DFT results

Formula, Space group, Method, Electron mass (along b) [m_e], Electron mass (along c) [m_e], Electron mass (along a) [m_e]
SrMnF4, Cmcm, r2SCAN+U, 0.57, 0.63, 0.65